DFT results

DFT (PBEsol) predicts that a neutral Pd vacancy (next to 3 Ag, 3 Cu and 6 Pd) in Pd3AgCu2 (P-3m1) (54-atom cell) has a DOS within ~0.4 eV of EF of 0.568 states/eV per atom.